Simulation summary

| crystal | space group | method | B/G | P-wave velocity V_P [km/s] | v_t [km/s] | average sound velocity [km/s] | Debye characteristic temperature [K] | κ_ph,min [W/mK] |
|---|---|---|---|---|---|---|---|---|
| K2CdAu4S4 | Ibam | DFT (r2SCAN) | 3.64 | 2.54 | 1.14 | 1.28 | 131 | 0.31 |
| Cs1 F6 Fe2 | Pnma | r2SCAN+U | 1.56 | 4.22 | 2.48 | 2.75 | 328 | 0.82 |